We ran hybrid DFT (HSE06) on PbHg2O4 (Pbam) and found that its computed band gap is 0.3 eV. We ran PBEsol, from the optical spectrum on AgZn5 (P-62m) (wavelength: 1064, thickness: 10) and found that its intraband plasma frequency is 6.79 eV. We ran DFT (r2SCAN) on the (110) surface of CaNi5Si2 (Immm) (no spin) and found that its electron work function is 3.7 eV. We ran DFT (r2SCAN) on the (110) surface of In2SiO5 (Pnnm) and found that its ionization energy is 7.0 eV. When Pu2AlSi2 (P4/mbm, tetragonal) is calculated with DFT (r2SCAN), the density is 9.29 g cm⁻³, the E_hull (compound itself excluded from the hull) is 0 meV per atom, the cohesive energy of the solid is 4.48 eV per atom and the Fermi-level density of states is 0.72 per eV per atom. We ran hybrid DFT (HSE06) on Ag2CdSiTe3Se (Cm, monoclinic) and found that its magnetization M is 0.0 μB/atom. We ran an optimally tuned hybrid with spin-orbit coupling on calcite-type CdCO3 and found that its computed band gap is 6.3 eV. We ran AMSET without the carriers' screening of phonons (r²SCAN's bands fitted to HSE06's, with spin-orbit coupling) on Bi2AsS2 (C2/m, monoclinic) and found that its fraction of electron scattering due to polar phonons in the pure crystal at 600 K is 93 %, its thermoelectric power factor (PF) anisotropy ratio, best/worst axis, with electron doping optimised for the best axis (AMSET, T = 600 K) is 18.0, its maximum n-type power factor along the best axis at 600 K (AMSET) is 28.9 μW/(cm K²), its n-type electrical conductivity from AMSET at a carrier density of 10¹⁹ cm⁻³ and T = 600 K is 106 S/cm and its AMSET carrier mobility at an n-type doping level of 10¹⁹ cm⁻³ and T = 600 K is 40 cm² V⁻¹ s⁻¹. When GaAlSb2 (P-4m2, tetragonal) is calculated with at 0 K, r²SCAN, the maximum clamped Pockels coefficient r^S is 4.11 pm/V, the clamped n³r along the optimal direction is 182.2 pm/V and the highest ratio of constant-strain n³r to relative permittivity along the field is 13.18 pm/V. We ran r²SCAN+rVV10 on Sr3BiO (Pm-3m) and found that its B0 is 44 GPa. When the (312) surface of TiSb2 (I4/mcm) is calculated with DFT (r2SCAN), the γ_surf is 0.9 J/m^2. We ran DFT (r2SCAN) on Tb6ScS8 (Fm-3m, cubic) and found that its ΔHf is -2.3 eV per atom. We ran DFT (r2SCAN) on Sc2MgO (P63/mmc) and found that its ΔHf is -1.6 eV per atom. We ran DFT (r2SCAN) on the (100) surface of Hf2O (Pnnm) and found that its electron work function is 4.3 eV. When P2-type NaCoO2 is calculated with r²SCAN+U, the ΔHf is -1.5 eV per atom. We ran DFT (r2SCAN) on YPt3Ge (P4mm) and found that its density is 13.30 g cm⁻³, its E_hull (compound itself excluded from the hull) is -1 meV per atom, its cohesive energy of the solid is 5.99 eV per atom and its Fermi-level density of states is 0.40 per eV per atom. We ran hybrid DFT (HSE06) on Mg2Ge2As3P (C2, monoclinic) and found that its HSE06 Fermi surface complexity factor for electrons is 0.9, its smallest principal electron effective mass (HSE06) is 0.15 m₀, its me* (HSE06, heaviest direction) is 0.16 m₀, its smallest HSE06-calculated vertical energy difference between the electron band and the next band near the CB edge is 0.06 eV, its assured HSE06 conduction-band complexity factor is 0.9 and its assured DOS mass md* for electrons from HSE06 is 0.14 m₀. When K14In4O13 (P21/c) is calculated with HSE06, with r²SCAN's spin-orbit correction, the computed absorber energy bandgap (Eg) in the photodiode is 3.35 eV. We ran Boltzmann equation in r²SCAN on CaGd4O7 (P-1) (remark: without scattering by spins) and found that its ratio of largest to smallest principal lattice thermal conductivity at room temperature from the phonon Boltzmann equation at the r²SCAN level is 1.44, its lattice thermal conductivity along the least conductive direction at room temperature (BTE, r2SCAN) is 2.25 W/m-K and its average lattice thermal conductivity at room temperature (r2SCAN) is 2.7 W/m-K. When the SnTe2 (01-11) surface (P-3m1, trigonal) is calculated with r²SCAN+rVV10, the γ_surf is 0.3 J/m^2. We ran DFT (r2SCAN) on the pyrite-type SnO2 (111) surface and found that its γ_surf is 1.3 J/m^2. When the (112) surface of HfMoAl6 (P4/mmm) is calculated with DFT (r2SCAN), the electron work function is 4.3 eV. We ran DFT (r2SCAN) on beta-K2SO4-type Ba2SiO4 and found that its maximum directional lattice thermal conductivity at room temperature from the Boltzmann transport equation with r2SCAN is 1.33 W/m-K. We ran DFT (r2SCAN) on Sc9Al3N2 (P-3m1) and found that its cell volume per atom is 19 Å³ per atom.